DFT results

According to HSE06, Pb2MgTeO6 [R-3] has a theoretical Eg of 4.11 eV.
According to the study of a defect (r²SCAN+rVV10, against HSE06's band edges, with one trapped carrier's self-interaction removed), Li at the Mg position (LiMg) in Cs4Mg3Cd3Te8 [I222] has a defect formation enthalpy at mid-gap EF under the growth conditions most favourable to the defect of 0.01 eV.
At the r2SCAN level, the LuTa3ReOs3(31-42) surface [R-3m] shows a surface energy σ of 2.80 J/m^2.
According to r2SCAN, Ca7Ta8O27 [R3m] has a G of 96 GPa and a Young's modulus (Y) of 238 GPa.